Computed values

an extra H atom in amorphous Ru70Ta30, in one cell, at the most stable site, with nearby atoms Ru 1.87, Ru 2.07, Ru 2.08, Ru 2.09, Ta 2.23, Ta 2.68 Å away, without zero-point energy; RPBE on rescaled r²SCAN geometries (remark: the same calculation in r2SCAN missed its lab check on diffusion barriers; a learned potential made the glass); solution energy E$_s$ per dissolved atom at the energetically preferred site, from H$_2$ gas: -0.12 eV